First-principles data

crystal; space group; method; electron effective mass m* [m0]
orthorhombic KCrBr₃; Pnma, No. 62; r²SCAN; 1.27
rhombohedral HgTlSi₅As₃; R3m, No. 160; r2SCAN+rVV10; 0.49
monoclinic LuTaO₄; P2₁, No. 4; r²SCAN; 1.50
tetragonal CaBiO₂Br; I4mm, No. 107; r2SCAN+rVV10; 0.40
wurtzite MnO; P6₃mc, No. 186; r2SCAN+U; 0.36
NaOH·2H2O; Pmm2; r2SCAN+rVV10; 0.51
Bi4Th3O8S4; I4/mmm; r2SCAN+rVV10; 0.24
monoclinic La₃YO₆; Pm, No. 6; r²SCAN; 1.73